BeBaSiO4 in P213 was studied in DD-r2SCANH with spin-orbit coupling, where its DD-r²SCANH Eg(min. direct) − Eg(fundamental) equals 0.00 eV. NaKO in P4/nmm was studied in DD-r2SCANH, where its DD-r²SCANH Eg(min. direct) − Eg(fundamental) equals 0.10 eV. Within DD-r2SCANH with spin-orbit coupling, TiBeCu2S4 in P-42m is found to have a DD-r²SCANH Eg(min. direct) − Eg(fundamental) of 0.53 eV. NaLuW2O8 in I-4 was studied in DD-r2SCANH with spin-orbit coupling, where its DD-r²SCANH Eg(min. direct) − Eg(fundamental) equals 0.00 eV. K2Ti2O5 in C2/m was studied in DD-r2SCANH, where its DD-r²SCANH Eg(min. direct) − Eg(fundamental) equals 0.01 eV. Li3BN2 in C2/m was studied in DD-r2SCANH, where its DD-r²SCANH Eg(min. direct) − Eg(fundamental) equals 0.84 eV. Within DD-r2SCANH with spin-orbit coupling, AuMgCsS2 in Cmme is found to have a DD-r²SCANH Eg(min. direct) − Eg(fundamental) of 0.00 eV. Ag2PdCl4 in C2/m was studied in DD-r2SCANH with spin-orbit coupling, where its DD-r²SCANH Eg(min. direct) − Eg(fundamental) equals 0.47 eV.